When a freestanding 0.57-nm-thick (001)-oriented thin film of tetragonal tantalum monophosphide in I4₁md (non-symmetric slab, 4 layers of atoms, tantalum-terminated upper face decorated with ordered chlorine adatoms (9 nm⁻²), at 300 K, current parallel to the less resistive <100> axis in the film plane) is calculated with PBEsol on rescaled r2SCAN geometries (remark: not checked against measurements; for the clean film: functionals differ widely on its moments), the ballistic conductance normalised by that of the bare film for the same transport direction is 1.03.
We ran r²SCAN on an ordered alloy with Pb substituting for 1 of 16 W atoms in wolfram in Im-3m (neutral W₁₅Pb supercell, space group Pm-3m, uniaxial tension along [100], transverse stresses relaxed) and found that its strain energy at 15% tensile strain is 232.4 meV/atom, its strain energy at 17.5% tensile strain is 284.4 meV/atom, its strain energy at 18.8% tensile strain is 310.2 meV/atom and its strain energy at 20% tensile strain is 334.8 meV/atom.
When a freestanding nanowire (growth direction [2-1-10], diameter 0.43 nm) of hexagonal IrAl₃ in P6₃/mmc (4 atoms per unit cell, composition Al₃Ir) is calculated with PBEsol on rescaled r2SCAN geometries (remark: this method missed its lab check on elements' work functions; run without spin, though it may be magnetic), the workfunction ϕ is 3.71 eV.
When an In atom (with a share of the trapped electrons; neighbours O at 2.11, 2.16 and 2.39 Å; nearest metal In at 3.10 Å; 3.88 Å from the defect) at an O vacancy holding one H (charge -1; as H on metal; the missing O was bonded to 2 In and 2 Zn; nearest metals Zn at 1.9 Å, In at 2.1 Å, Zn at 2.4 Å, In at 2.5 Å and Zn at 2.9 Å) in amorphous indium-zinc oxide (1:2 In:Zn) is calculated with LAK ΔSCF on r2SCAN geometries (remark: not checked against measurements; a learned potential made the glass; it may ionize in a larger cell; metals trap two of the electrons, and in HSE06 such forms are almost never as stable as charge +1; includes a lasting rearrangement of the glass; without the cell's charged background, about 0.2 eV higher per unit of positive charge), the In 3d chemical shift in binding energy, referenced to the average of all In sites in the defect-free film is -0.62 eV.
We ran RPBE//rev-vdW-DF2 on the reaction cyclo[C(CH2CH3)CH2CH2CH2CH2]* → cyclo[C(CH2CH3)CH2CH2CH2CH]* + H* on Ir(100) and found that its transition-state energy relative to the adsorbed reactant is 0.25 eV.
We ran r2SCAN on HSE06 geometries on interstitial iridium in monoclinic hafnium(IV) oxide (charge 0, spin 1/2, about C1 symmetry, nucleus: O with 3 Hf at 2.13 to 2.22 Å and 1 Ir at 2.15 Å, 2.15 Å from the atom with the most spin) (remark: this charge is never the stable one; in a test radical the isotropic part was over 25% off the all-electron value) and found that its ¹⁷O hyperfine coupling (Axx + Ayy + Azz)/3 is -54.5 MHz and its axial component of the ¹⁷O hyperfine tensor, (A∥ − A_iso)/2 is -22.6 MHz.
When the reaction Ge-H* + GaMe3 → Ge-Me* + GaHMe2 (ligand's swap with surface hydrogen) on Ge(100)-2×1 with both atoms of every dimer capped by a single H (in-plane supercell area 1.28 nm²) is calculated with transition-state theory on HSE06-D3(BJ)//r2SCAN+rVV10 (remark: not checked against measurements), the lg(r/s⁻¹) per free surface site, gas → TS, 1 Torr, 100 °C is -9.3, the lg(r/s⁻¹) per free surface site, gas → TS, 1 Torr, 200 °C is -7.5, the lg(r/s⁻¹) per free surface site, gas → TS, 1 Torr, 300 °C is -6.3, the lg(r/s⁻¹) per free surface site, gas → TS, 1 Torr, 400 °C is -5.4, the log10(k/s⁻¹) from the adsorbed state at 100 °C is -4.4 and the log10(k/s⁻¹) from the adsorbed state at 200 °C is -0.9.
We ran LAK on r2SCAN geometries on an In atom (bonded to 5 O; 3.63 Å from the defect) at interstitial H (charge -1; as H on metal; nearest metals In at 1.9 Å, In at 1.9 Å, In at 3.1 Å, In at 3.3 Å and Zn at 3.4 Å) in amorphous indium-zinc oxide (5:1 In:Zn) (remark: such values missed their lab check, which had only other elements; a learned potential made the glass; usually not the lowest form at this charge) and found that its C_Q (e²qQ/h) of ¹¹⁵In is 213 MHz.
We ran ωB97X-D3(BJ) on gaseous Cu(nacnac)(C2H4) (name: (N,N'-dimethyl-2,4-pentanediiminato)(ethylene)copper) and found that its zero-point energy correction is 6.797 eV.
We ran GGA-PBEsol on grain boundary diffusion of Hf along the Σ5 (310)[001] symmetric tilt grain boundary in fcc Rh (remark: the same calculation in r2SCAN missed its lab check) and found that its Q along [001] (formation + migration) is 2.48 eV.
When an O atom (bonded to 2 Ga and 2 Zn; to 2 Ga and 1 Zn without the defect; 3.15 Å from the defect) at an O vacancy holding two H (charge +2; as one H on metal and a hydroxyl; the missing O was bonded to 2 Ga and 1 Zn; nearest metals Ga at 1.9 Å, Ga at 1.9 Å, Ga at 3.5 Å, Zn at 3.8 Å and Ga at 3.8 Å) in amorphous Ga-Zn oxide (Ga:Zn = 1:1) is calculated with LAK on r2SCAN geometries (remark: such values missed their lab check; a learned potential made the glass; includes a lasting rearrangement of the glass), the C_Q (e²qQ/h) of ¹⁷O is 4.36 MHz.
When the aqueous conversion of [Bi(CH3N5)2(OH)2(H2O)]⁺ (roughly square pyramidal, singlet, ligand bound by 2 ring N, protonated at ring N ×2) to [Bi(CH3N5)2(OH)2]⁺ (seesaw, singlet, ligand bound by 2 ring N, protonated at ring N ×2) (balanced by liquid water; ligand, in any protonation state: 5-aminotetrazolate) is calculated with r2SCAN-D4/SMD//B3LYP-D4 with no outer waters (remark: not checked against measurements), the standard Gibbs energy change at 25 °C is -5.0 kJ mol⁻¹.
When germanium-site yttrium adjacent to germanium-site yttrium in alpha-quartz germanium(IV) oxide (charge -1, spin 1/2, about C1 symmetry, nucleus: Ge with 4 O at 1.73 to 1.77 Å, 2.81 Å from the atom with the most spin) is calculated with HSE (remark: this charge is never the stable one; the isotropic part lacks core polarization), the a_iso(⁷³Ge) is 2.52 MHz and the anisotropic ⁷³Ge hyperfine coupling constant b (A∥ = a + 2b) is 0.11 MHz.
When Si_C near the 4H-SiC(1-100)/SiO₂ interface (in 4H-SiC, 2.1 Å from interface 2, site coordinated by 4 Si) is calculated with TASK (remark: one site in one model; includes a wider rearrangement of the stack; its rebonding leaves an atom further out short of a bond; not converged with the cell's size; its depth differs with its charge; the same calculation in HSE06 missed its lab check), the effective U for charge state +3 is -0.21 eV.
We ran PBEsol (partly with r2SCAN force constants) + T-matrix on Cr on Ga's site in β-Ga2O3 in C2/m (octahedral Ga site, charge +1, 2 unpaired electrons) (remark: not checked against measurements; the defect's scattering is probably a little low; a charged defect's resonance can depend on the cell's size; leaves out scattering by the defect's spin or reorientation; the change in the bonds probably reaches beyond the atoms calculated; sensitive to a small gap between the defect's levels) and found that its lowest resonance frequency in phonon scattering from the phase shifts, including broad resonances is 3.3 THz.
When indium-site molybdenum in cubic ordered In₀.₂₅Al₀.₇₅As in P-43m (alloy with an ordered atomic arrangement) is calculated with HSE, the most positive stable charge is 1 e and the lower end of the stable charge-state range is -1 e.
We ran RPBE on r2SCAN+rVV10 geometries on an MFM capacitor at V = 0 (film: Pca21 Hf₀.₅Zr₀.₅O₂ (111), both electrodes: Ru (0001)) (6 cation planes thick, ordered alloy, hcp Ru strained to fit the film, abrupt single-domain model, polarization counted from cubic fluorite, with Zn in place of all the outermost cations and 1 O removed for each outermost cation at its top interface, polarized toward the top interface) (remark: the same calculation in HSE06 missed its lab check) and found that its n-type SBH (polarization away from the interface) is 1.66 eV, its electron Schottky barrier height with polarization pointing toward the interface is 2.38 eV, its p-type Schottky barrier with polarisation pointing away from the interface is 2.47 eV and its Φp (P pointing toward the interface) is 1.75 eV.
When aluminum-site lanthanum adjacent to interstitial copper in corundum (aluminum(III) oxide) (charge 0, spin 1/2, about C1 symmetry, nucleus: O with 4 Al at 1.85 to 1.99 Å, 2.4 Å from the atom with the most spin) is calculated with HSE (remark: this charge is never the stable one), the smallest-magnitude principal value of the ¹⁷O hyperfine tensor is -62.2 MHz, the principal component of A(¹⁷O) with the second-largest magnitude is -62.5 MHz, the ¹⁷O principal hyperfine coupling constant (largest in magnitude) is -86.2 MHz and the core spin-polarisation contribution to A_iso(¹⁷O) is 5.43 MHz.
We ran r²SCAN on a Ga atom (bonded to 4 O; 3.36 Å from the defect) at an O vacancy (charge +2; the missing O was bonded to 3 Ga; nearest metals Ga at 2.7 Å, Ga at 2.7 Å, Ga at 3.3 Å, Zn at 3.3 Å and Ga at 3.3 Å) in amorphous gallium-zinc oxide (2:1 Ga:Zn) (remark: not checked against measurements; a learned potential made the glass; without the cell's charged background, about 0.2 eV higher per unit of positive charge; with the core hole its sign may differ) and found that its Ga 1s binding energy shift in the initial-state approximation, relative to the Ga mean in the pristine film is 0.03 eV and its initial-state Ga 1s core-level binding energy shift relative to the same atom in the defect-free structure is -0.08 eV.
When the reaction Si-C + H2S → Si-SH + H-C of one molecule with one Si-C bond in amorphous SiOCN with 11% H (modelled as Si40O40N18C10H14) (at one 1.88 Å bond picked as typical, with the attacked Si bonded to 2 O, 1 N and 1 C, and the leaving C to 2 H and 2 Si at angles of 106°, 106° and 129° to the bond) is calculated with transition-state theory on r2SCAN+rVV10 (remark: not checked against measurements; the glass is a bond-switching model; no tunnelling or back reaction), the base-10 logarithm of the ZPE-inclusive rate prefactor in s⁻¹ at 900 °C is 13.4.
We ran r2SCAN+rVV10 on the etch step (*Si)(*SiH)2SiH + H2O(g) + NH3(g) → (*Si)(*SiH)2Si(OH) + H2(g) + NH3(g) (H2O replacing H, with NH3 as the proton's relay) on H-covered Si(110) with one adatom bound to each topmost Si (A_cell = 1.25 nm²) and found that its dipole change Δμ per cell along the outward surface normal (TS minus starting surface) is 0.98 e Å, its Hirshfeld charge of the reacting Si in the TS is 0.12 e, its Hirshfeld charge of the reacting O in the TS is -0.28 e, its Hirshfeld charge of the reacting N in the TS is -0.07 e and its outward surface dipole change per cell from before to after the step, with any gas-phase product removed is -0.05 e Å.
We ran r2SCAN-D4/SMD//B3LYP-D4 on the aqueous cleavage of the Si-C bond of SiF3-CH3 (a cluster model of a low-k organosilicate) by water (6 further explicit waters, in pure water, associative path) (remark: this method missed its lab check; the change with temperature is unreliable) and found that its log10 of the per-bond transition state theory rate in s⁻¹ at 80 °C in pure H2O is -7.1 and its log10 of the per-bond transition state theory rate in s⁻¹ at 160 °C in pure H2O is -5.2.
We ran r²SCAN on hafnium-site magnesium adjacent to interstitial hydrogen in ordered Hf₀.₅Zr₀.₅O₂ in Pc (spin state with total moment 1 μB for defect charge 0 and 0 μB for defect charge -1, metastable form of the defect at charge -1) (remark: one charge is never the lowest (negative U); such energies were too low in their lab check) and found that its vertical emission energy for radiative electron capture at charge state 0 is 2.99 eV.
We ran detailed balance with unit sticking on optB88-vdW//rev-vdW-DF2 on CH₃Br adsorbed on the (010) surface of ScSi with mixed Sc/Si termination (lattice parameters c < a < b) (remark: the same calculation in rev-vdW-DF2 missed its lab check on binding energies) and found that its base-10 logarithm of the desorption rate constant in s⁻¹ at 200 °C is 7.2, its base-10 logarithm of the desorption rate constant in s⁻¹ at 300 °C is 8.5 and its base-10 logarithm of the desorption rate constant in s⁻¹ at 400 °C is 9.4.
When gaseous SbCl2(NMe2) (name: dichloro(dimethylamido)antimony) is calculated with binary-encounter-Bethe (BEB) theory on G0W0 levels//ωB97X-D3(BJ) (remark: not checked against measurements), the k_ion (Maxwellian electrons, kBT = 2 eV) is 5.3e-16 m³/s, the k_ion (Maxwellian electrons, kBT = 3 eV) is 4.4e-15 m³/s, the k_ion (Maxwellian electrons, kBT = 5 eV) is 2.8e-14 m³/s and the k_ion (Maxwellian electrons, kBT = 10 eV) is 1.4e-13 m³/s.
When the gas-phase dissociative electron attachment e⁻ + SbCl3(NHMe2) → SbCl2(NHMe2) + Cl⁻ is calculated with ωB97M-V//ωB97X-D3(BJ) (remark: not checked against measurements), the thermodynamic energy threshold E_thr at 0 K is -0.07 eV.
When germanium-site hafnium in triclinic ordered GeSe₀.₂₅S₀.₇₅ in P-1 (ordered alloy, 3-fold S-coordinated 2i site, mean neighbor distance 2.44 Å, growth limit where the defect forms most readily, μ − μ(element) = -4.21 eV for Hf and 0 eV for Ge) is calculated with r2SCAN+rVV10 with HSE06 band edges (remark: not checked against measurements), the formation energy in the +2 charge state with the Fermi level at the valence band maximum is 1.27 eV, the formation energy in the +1 charge state with the Fermi level at the valence band maximum is 2.10 eV, the formation energy in the 0 charge state with the Fermi level at the valence band maximum is 3.57 eV and the defect formation enthalpy with the Fermi energy at midgap is 2.89 eV.
We ran a mean-field microkinetic model on optB88-vdW//rev-vdW-DF2 (worse than guessing on published processes) on thermal ALD of NiSi on Ni/Si-terminated NiSi(010) (axes b < a < c) from NiCp(NO), then SiH2I2 (doses: 10 Pa for 2 s then 100 Pa for 10 s, with 5 s purges) (remark: this model missed its lab check; growth from the precursor alone may be false; the model has no sink for the precursor's carbon, so any that stays limits growth; some by-products' volatility is assumed; no growth of NiSi, with solid Si3N4 favoured; that may be false, as this functional puts deposition too far uphill) and found that its net Ni atom uptake per ALD cycle at 400 °C is 0.00 atoms/nm² and its net Si atom uptake per ALD cycle at 400 °C is 0.00 atoms/nm².
When silicon-site carbon adjacent to silicon-site carbon in β-trisilicon tetranitride in P6₃/m (spin state with total moment 0 μB for defect charge -2 and 1 μB for defect charge -3, metastable form of the defect at charge -2) is calculated with DD-r2SCAN (remark: it has rearranged away from the named sites; one charge is never the lowest (negative U); one vibration describes it poorly; such values missed their lab check), the Huang–Rhys factor on the q = -2 potential energy surface, starting from the q = -3 structure is 21, the effective phonon energy at charge -2, -2/-3 configuration coordinate is 64 meV, the Huang–Rhys factor on the q = -3 potential energy surface, starting from the q = -2 structure is 39, the effective phonon energy at charge -3, -2/-3 configuration coordinate is 60 meV and the PL band width W(0 K) for hole capture by the -3 state is 0.43 eV.
We ran TASK on r2SCAN+rVV10 geometries on a shorted capacitor of polar (Pca21) Hf0.5Zr0.5O2 (001) between Ti-ended TiN(111) electrodes (8 cation planes thick, ordered alloy, rock-salt TiN strained to fit the film, abrupt single-domain model, polarization counted from cubic fluorite, with 1/2 H added for each outermost cation at its top interface) (remark: not checked against measurements; such voltages were far off in lab checks, mostly with the wrong sign) and found that its (φn^top − φn^bottom)/e at zero displacement field is 0.59 V.
We ran LDA on r2SCAN+rVV10 geometries on an MFM capacitor at V = 0 (film: Pca21 Hf₀.₅Zr₀.₅O₂ (001), both electrodes: Mo (110)) (8 cation planes thick, ordered alloy, bcc Mo strained to fit the film, abrupt single-domain model, polarization counted from cubic fluorite, polarized from bottom to top, with one added H atom in the top electrode, one per 79 Å², neutral cell) (remark: not checked against measurements) and found that its added-H formation energy with H₂ at 0 K as reference, no corrections is -0.04 eV.
We ran HSE06 on r2SCAN geometries on an O atom (bonded to 2 Ga and 1 Zn; 3.20 Å from the defect) at an O vacancy (charge 0; the missing O was bonded to 1 Ga and 2 Zn; nearest metals Ga at 1.5 Å, Zn at 1.6 Å, Zn at 2.5 Å, Ga at 3.2 Å and Ga at 3.5 Å) in amorphous gallium-zinc oxide (5:1 Ga:Zn) (remark: such values missed their lab check; a learned potential made the glass) and found that its C_Q (e²qQ/h) of ¹⁷O is 5.94 MHz.